formula; symmetry; case; functional; remark; result
CuZn2AlS4; I-4; -; DFT (r2SCAN); -; "shear modulus 37 GPa; Young's modulus 96 GPa"
rhombohedral Nb3Mo3AlSn; R3; -; DFT (r2SCAN); -; "resistivity times mean free path 34.4 10⁻¹⁶ Ω m²; resistivity times mean free path, along the best axis 27.5 10⁻¹⁶ Ω m²; resistivity times mean free path, along the worst axis 39.4 10⁻¹⁶ Ω m²; spin polarisation of the current, negative for the minority spin 0.00 %"
trigonal RbInMo2O8; P-3m1; -; DFT (r2SCAN); -; bulk modulus 32 GPa
orthorhombic Mg2TaN3; Cmc21; temperature: 300, mass of: Ta, mass: 31.0; Boltzmann equation in r2SCAN, with Ta's mass set to 31; -; "mean lattice thermal conductivity at 300 K by the Boltzmann equation in r2SCAN, with one element's mass changed 50.97 W/(m K); lattice thermal conductivity in its best direction at 300 K by the Boltzmann equation in r2SCAN, with one element's mass changed 59.12 W/(m K); lattice thermal conductivity in its worst direction at 300 K by the Boltzmann equation in r2SCAN, with one element's mass changed 44.81 W/(m K); ratio of the best direction's lattice thermal conductivity to the worst's at 300 K by the Boltzmann equation in r2SCAN, with one element's mass changed 1.32; mean lattice thermal conductivity with one isotope of each element at 300 K by the Boltzmann equation in r2SCAN, with one element's mass changed 54.32 W/(m K); mean width of the phonons, as a share of their frequency, at 300 K by the Boltzmann equation in r2SCAN, with one element's mass changed 0.54 %"
orthorhombic InGa3N4; Pmn21; -; r2SCAN with independent particles and G0W0's gap, at 589 nm; -; "birefringence at 589 nm, if that lies below the direct gap 0.029; refractive index at 589 nm, if that lies below the direct gap 2.41"
monoclinic Cu2Al2Te3S; C2; -; r2SCAN's bands fitted to HSE06's (with spin-orbit coupling); -; band gap of the bands used, in HSE06 with spin-orbit coupling 2.00 eV
monoclinic Cd2Zn2TeSe3; C2; -; r2SCAN+rVV10; -; lattice thermal conductivity in its best direction at 300 K by the Boltzmann equation in r2SCAN 4.95 W/(m K)
CaFe2O4-type CaGa2O4; -; -; the Bethe-Salpeter equation (on r2SCAN's bands); -; "binding energy of the lowest singlet exciton by the Bethe-Salpeter equation 0.271 eV; height of the lowest singlet exciton above the lowest triplet 36.7 meV; best-polarised oscillator strength of the first bright exciton 1.5 per nm³; total oscillator strength of the first bright exciton 0.49 per nm³; separation of the lowest singlet from the first that isn't dark 0.000 meV; height of the first bright exciton above the lowest singlet 0.000 meV"
Ca2HgZnS4; I-42m; -; r2SCAN+rVV10; -; "density 3.76 g/cm³; energy above competing phases 241 meV/atom; cohesive energy 3.70 eV/atom"
hexagonal delafossite AgFeO2; -; temperature: 300, mass of: Ag, mass: 63.5; Boltzmann equation in r2SCAN+U, with Ag's mass set to 63.5; without scattering by spins; "lattice thermal conductivity along b at 300 K by the Boltzmann equation in r2SCAN+U, with one element's mass changed 18.10 W/(m K); lattice thermal conductivity along c at 300 K by the Boltzmann equation in r2SCAN+U, with one element's mass changed 25.91 W/(m K)"
monoclinic PS2; P21; -; hybrid DFT (HSE06); -; calculated least direct gap 2.37 eV
(10-11) trigonal MgZn4O5 surface; P3m1; -; DFT (r2SCAN); may be polar; surface energy 1.4 J/m²
tetragonal YMn4Ga4Al4; I4/mmm; double counting: fixed, kelvin: 600, wavelength: 633; r2SCAN+DMFT at 600 K with a fixed double counting, paramagnetic, from the conductivity under 0.5 eV; -; plasma energy of the conductivity under 0.5 eV by DMFT 3.92 eV
tetragonal Y3CSb; P4/mbm; -; rev-vdW-DF2; -; formation energy -0.7 eV per atom
MgZnSe2; Pmn21; (100) surface; DFT (r2SCAN); -; surface energy 0.5 J/m²
monoclinic LaAsO3; P21/m; -; DFT (r2SCAN); -; "density 6.13 g/cm³; energy above competing phases -37 meV/atom; cohesive energy 5.71 eV/atom"
(110) orthorhombic Sr7Pb3N2 surface; Cmmm; -; DFT (r2SCAN); -; surface energy 0.6 J/m²
hexagonal BaErCd4; P6/mmm; -; DFT (r2SCAN); -; "spread of the superconducting gap over the Fermi surface in r2SCAN 68 %; coherence length without defects in r2SCAN 433 nm; London penetration depth without defects in r2SCAN 76 nm; product of λ and the phonons' mean square energy 42.5 meV²; logarithmic mean energy of the phonons that couple in r2SCAN 6.9 meV"
thortveitite-type Sc2Ge2O7; C2/m; -; DFT (r2SCAN); -; formation energy -2.8 eV per atom
tetragonal K2AlHF4; P4/mmm; -; hybrid DFT (HSE06); -; "calculated least direct gap 7.83 eV; density 2.35 g/cm³; energy above competing phases 12 meV/atom"
YCo2Ge2; I4/mmm; (001) surface; DFT (r2SCAN); -; work function 2.9 eV
Sr4Ag3Mn2O4S4; Ibam; -; DFT (r2SCAN); -; volume 18 Å³ per atom
(301) cubic Sr3Ta4O12 surface; Im-3; -; DFT (r2SCAN); -; surface energy 1.3 J/m²
monoclinic Zn2Sn2Sb3As; C2; -; DFT (r2SCAN); -; "shear modulus 29 GPa; Young's modulus 72 GPa"